Simulation summary

F$_{22}$RaRu$_{2}$Xe$_{5}$ (No. 69) by r2SCAN meta-GGA → shortest Ru–F bond length 1.86 Å, shortest Xe–F bond length 2.01 Å, shortest Ra–F bond length 2.81 Å
CaAuZnSi2 (I-4m2) by r2SCAN meta-GGA → shortest Si–Si bond length 2.32 Å, shortest Au–Si bond length 2.53 Å, shortest Zn–Si bond length 2.53 Å, shortest Ca–Si bond length 3.18 Å
Mn$_{9}$Si$_{2}$Y (No. 141) by r2SCAN meta-GGA → shortest Mn–Si bond length 2.51 Å, shortest Y–Mn bond length 3.20 Å
C$_{6}$H$_{12}$CaO$_{12}$S$_{2}$ (No. 2) by r2SCAN+rVV10 → shortest H–O bond length 0.97 Å, shortest H–C bond length 1.08 Å, shortest C–O bond length 1.34 Å, shortest C–C bond length 1.38 Å, shortest O–S bond length 1.46 Å, shortest Ca–O bond length 2.29 Å
B$_{12}$CaLa (No. 123) by r2SCAN meta-GGA → shortest B–B bond length 1.66 Å, shortest Ca–B bond length 3.04 Å, shortest La–B bond length 3.05 Å
F$_{4}$KRbZn (No. 107) by r2SCAN meta-GGA → shortest Zn–F bond length 2.00 Å, shortest Rb–F bond length 2.71 Å, shortest K–F bond length 2.77 Å
BBr$_{4}$Li (No. 112) by r2SCAN+rVV10 → shortest B–Br bond length 2.03 Å, shortest Li–Br bond length 2.50 Å
GaSr$_{2}$Zn (No. 123) by r2SCAN meta-GGA → shortest Sr–Ga bond length 3.36 Å, shortest Sr–Zn bond length 3.37 Å
GeSe (I4/m) by r2SCAN+rVV10 → shortest Ge–Se bond length 2.52 Å
La$_{3}$Pd$_{4}$Zn$_{7}$ (No. 12) by r2SCAN meta-GGA → shortest Pd–Zn bond length 2.56 Å, shortest Zn–Zn bond length 2.60 Å, shortest La–Pd bond length 2.93 Å
Cl$_{8}$Cu$_{2}$HfRb (No. 2) by r2SCAN+rVV10 → shortest Cu–Cl bond length 2.21 Å, shortest Hf–Cl bond length 2.41 Å, shortest Rb–Cl bond length 3.25 Å
SSe$_{2}$SiY$_{4}$ (No. 10) by r2SCAN meta-GGA → shortest Y–Si bond length 2.78 Å, shortest Y–S bond length 2.81 Å, shortest Y–Se bond length 2.92 Å
Ir$_{6}$MnV (No. 123) by r2SCAN meta-GGA → shortest Ir–Ir bond length 2.67 Å, shortest V–Ir bond length 2.68 Å, shortest Mn–Ir bond length 2.70 Å
Pt$_{8}$TaZn$_{2}$ (No. 12) by r2SCAN meta-GGA → shortest Pt–Zn bond length 2.65 Å, shortest Ta–Pt bond length 2.73 Å
C$_{14}$H$_{12}$N$_{4}$O$_{4}$ (No. 2) by r2SCAN+rVV10 → shortest H–O bond length 0.99 Å, shortest C–H bond length 1.07 Å, shortest C–N bond length 1.16 Å, shortest C–O bond length 1.28 Å, shortest C–C bond length 1.36 Å
F$_{8}$OsPb$_{2}$ (No. 2) by r2SCAN+rVV10 → shortest Os–F bond length 1.89 Å, shortest Pb–F bond length 2.30 Å
Mo4O4(PO4)5 (Cc) by r2SCAN+U → shortest P–O bond length 1.49 Å, shortest Mo–O bond length 1.66 Å
DyRb$_{3}$Te$_{6}$Tm$_{2}$ (No. 12) by r2SCAN+rVV10 → shortest Tm–Te bond length 3.06 Å, shortest Dy–Te bond length 3.09 Å, shortest Rb–Te bond length 3.59 Å
Cs$_{3}$LiTe$_{8}$Th$_{3}$ (No. 166) by r2SCAN+rVV10 → shortest Th–Te bond length 3.11 Å, shortest Li–Te bond length 3.18 Å, shortest Cs–Te bond length 3.76 Å
HfZr2Ni2Pd2Sb4 (Pm) by r2SCAN meta-GGA → shortest Ni–Sb bond length 2.53 Å, shortest Pd–Sb bond length 2.60 Å, shortest Hf–Ni bond length 2.74 Å, shortest Zr–Ni bond length 2.77 Å, shortest Zr–Sb bond length 2.80 Å
Na4In3RuO8 (R-3m) by r2SCAN meta-GGA → shortest Ru–O bond length 2.12 Å, shortest In–O bond length 2.19 Å, shortest Na–O bond length 2.40 Å
KSr2AcS4 (P2/m) by r2SCAN+rVV10 → shortest Sr–S bond length 2.97 Å, shortest Ac–S bond length 2.99 Å, shortest K–S bond length 3.08 Å
BiLaRh$_{2}$ (No. 62) by r2SCAN meta-GGA → shortest Rh–Rh bond length 2.71 Å, shortest Rh–Bi bond length 2.76 Å, shortest La–Rh bond length 2.79 Å
caesium tetrachloroaurate (No. 15) by r2SCAN+rVV10 → shortest Au–Cl bond length 2.29 Å, shortest Cs–Cl bond length 3.50 Å